1. clean molybdenum (110) surface, reaction Si(NCO)4 → Si(NCO)3* + NCO* at a full inhibitor layer of butanethiol (bound by BuSH → C4H9S* + ½ H2; 5.9 per nm²), 1.54 nm² surface unit cell, gas-phase pressure of 10 Pa: transition-state theory on optB88-vdW//r2SCAN+rVV10 (remark: not checked against measurements; from a constrained structure, not a true saddle; its electronic state is in doubt; the inhibitors move aside, over an unknown barrier; the top may be a constrained point on the way into the layer; with estimated vibrations) log10 of the rate constant of the reaction from the adsorbed state in s⁻¹ (250 °C) -22.4
2. clean tungsten (110) surface, methoxo(methyl)bis(methylcyclopentadienyl)hafnium adsorbed on a full inhibitor layer of butanethiol (bound by BuSH → C4H9S* + ½ H2; 6.1 per nm²), less one molecule per cell,, A = 1.48 nm² per cell: transition-state theory on rev-vdW-DF2//r2SCAN+rVV10 (remark: not checked against measurements; the reference layer relaxed to a lower form; with estimated vibrations) log10 of the rate constant of molecular desorption in s⁻¹ (150 °C) 12.5
3. amorphous HfO₂ with 6.7×10¹⁴ OH/cm², reaction Si3H8 → SiH2(SiH3)* + SiH3*, 1.19 nm² surface unit cell, gas-phase pressure of 10 Pa: transition-state theory on HSE06-D3(BJ)//r2SCAN+rVV10 (remark: r2SCAN+rVV10 missed its lab check on sticking probabilities; a higher saddle may lie on the way; a lower path may exist; one patch of a glass that a learned potential made; other bonds change too; with estimated vibrations) log10 of the rate constant of the reaction from the adsorbed state in s⁻¹ (250 °C) 1.4
4. β-Si₃N₄(0001) with 6.0 Si-H/nm² and 6.0 NH/nm², reaction N-H* + Ru(dmbd)(CO)3 → N-Ru(CO)3(dmbd·H)* (Ru(dmbd)(CO)3 = tricarbonyl(2,3-dimethylbutadiene)ruthenium), A = 1.50 nm² per cell: ωB97M-V//r2SCAN+rVV10 (remark: r2SCAN+rVV10 missed its lab check on barriers; a lower path may exist) activation barrier (from the adsorbed state) 3.33 eV, transition-state energy (relative to the separated reactants) 2.62 eV
5. bare Ru(0001), reaction Ru(tmm)(CO)3 → C7H5O3Ru* + H* (by C-H scission; Ru(tmm)(CO)3 = tricarbonyl(trimethylenemethane)ruthenium) at a full inhibitor layer of acetone (bound by acetone → C3H5O* + ½ H2; 4.4 per nm²), less one molecule per cell,, 1.57 nm² cell, gas at 10 Pa: transition-state theory on r2SCAN+rVV10 (remark: not checked against measurements; a lower path may exist; an unconfirmed saddle; the inhibitors move aside, over an unknown barrier; with estimated vibrations) log10 of the prefactor of the reaction from the adsorbed state in s⁻¹ (250 °C) 12.5, log10 of the rate constant of the reaction from the adsorbed state in s⁻¹ (250 °C) 7.0
6. bare TiN(100), reaction MoCl5 → MoCl5* (between the inhibitors) at a full inhibitor layer of 1,2-ethanedithiol (bound by ethanedithiol → C2H5S2* + ½ H2; 3.4 per nm²), 1.78 nm² cell, gas at 10 Pa: transition-state theory on rev-vdW-DF2//r2SCAN+rVV10 (remark: not checked against measurements; from a constrained structure, not a true saddle; its electronic state is in doubt; the adsorbed precursor is ionized, so this holds only at about one per cell; the inhibitors move aside, over an unknown barrier; the reference layer relaxed to a lower form; the top may be a constrained point on the way into the layer; with estimated vibrations) log10 of the rate constant of the reaction from the adsorbed state in s⁻¹ (400 °C) 8.2
7. amorphous Al₂O₃ with 7.2×10¹⁴ OH/cm², MoCl5 adsorbed on a full inhibitor layer of trimethoxy(phenyl)silane (bound by SiPh(OMe)3 + H* → SiC8H11O2* + CH4O; 1.8 per nm²), 1.11 nm² surface unit cell, gas-phase pressure of 10 Pa: transition-state theory on rev-vdW-DF2//r2SCAN+rVV10 (remark: not checked against measurements; one patch of a glass that a learned potential made; the slab has a lower form; with estimated vibrations) log10 of the equilibrium fractional coverage by the intact molecule, ignoring reactions (400 °C) -8.3
8. H/Ge(100)-(2×1) at one H per dimer atom, reaction Ge-H* + Ru(tmm)(CO)3 → Ge-Ru(CO)3(tmm·H)* (Ru(tmm)(CO)3 = tricarbonyl(trimethylenemethane)ruthenium), A = 1.28 nm² per cell: rev-vdW-DF2//r2SCAN+rVV10 (remark: not checked against measurements) reaction energy (from the separated reactants to the adsorbed products) -1.06 eV
9. (2×1)-reconstructed Ge(100) with each dimer atom capped by a single H compared with amorphous SiO₂ bearing 4.1 OH/nm², initial uptake of tricarbonyl(trimethylenemethane)ruthenium with no inhibitor, under 10 Pa of precursor: transition-state theory on optB88-vdW//r2SCAN+rVV10 (no better than guessing on published processes) (remark: r2SCAN+rVV10 missed its lab check on sticking probabilities; first steps on ideal surfaces, not a film's selectivity; one patch of a glass that a learned potential made; the limits are for a further step that takes 1 s or no time; the reference surface relaxed to a lower form; the slab has a lower form; this approach missed its lab check on selectivity) lower limit of log10 of the uptake rate on H-terminated Ge over that on SiO2 (250 °C) -6.6, lower limit of log10 of the uptake rate on H-terminated Ge over that on SiO2 (350 °C) -5.2, upper limit of log10 of the uptake rate on H-terminated Ge over that on SiO2 (250 °C) -4.3, upper limit of log10 of the uptake rate on H-terminated Ge over that on SiO2 (350 °C) -1.2
10. (101) face of α-cristobalite (SiO₂) bearing 4.9 silicon–hydrogen bonds per square nanometer, reaction Si-H* + HfCp(NMe2)3 → Si-NMe2* + HfH(C5H5)(NMe2)2 (HfCp(NMe2)3 = (cyclopentadienyl)tris(dimethylamido)hafnium), A = 1.63 nm² per cell: r2SCAN+rVV10 Si-N distance at the transition state (a bond that the reaction forms) 1.80 Å, Hf-H distance at the transition state (a bond that the reaction forms) 1.94 Å, Si-H distance at the transition state (a bond that the reaction breaks) 2.21 Å, Hf-N distance at the transition state (a bond that the reaction breaks) 2.36 Å, lower bound on the transition state's imaginary frequency 92 cm-1, zero-point correction to the transition-state energy (relative to the separated reactants) 0.05 eV
11. bare Cu(111), reaction Ru(chd)(CO)3 → Ru(CO)3* + chd* (Ru(chd)(CO)3 = tricarbonyl(1,3-cyclohexadiene)ruthenium) at a full inhibitor layer of butanethiol (bound by BuSH → C4H9S* + ½ H2; 6.1 per nm²), 1.48 nm² cell, gas at 10 Pa: transition-state theory on rev-vdW-DF2//r2SCAN+rVV10 (remark: not checked against measurements; a surface atom is drawn up, over an unknown barrier; from a constrained structure, not a true saddle; its electronic state is in doubt; the top may be a constrained point on the way into the layer; with estimated vibrations) Arrhenius activation energy of the reaction from the adsorbed state (250 °C) 3.53 eV, log10 of the rate constant of the reaction from the adsorbed state in s⁻¹ (250 °C) -21.5, log10 of the reaction probability per collision (250 °C) -37.4
12. amorphous TiO₂ with adsorbed O-MoO₂(acac)* (OH density 4.1 per nm²) from the reaction of MoO₂(acac)2 with O-H* that releases acetylacetone, reaction MoO2(acac)* + H2 → (MoO2(acac)·H2)* (with its H-H bond parted), 1.46 nm² surface unit cell, gas-phase pressure of 10 Pa: transition-state theory on rev-vdW-DF2//r2SCAN+rVV10 (remark: not checked against measurements; a structure isn't fully relaxed; one patch of a glass that a learned potential made; the precursor's own reaction is doubtful; with estimated vibrations) log10 of the net rate per site in s⁻¹, ignoring competing reactions (150 °C) -18.7, log10 of the net rate per site in s⁻¹, ignoring competing reactions (250 °C) -14.6, log10 of the net rate per site in s⁻¹, ignoring competing reactions (350 °C) -13.1, log10 of the net rate per site in s⁻¹, ignoring competing reactions (450 °C) -12.7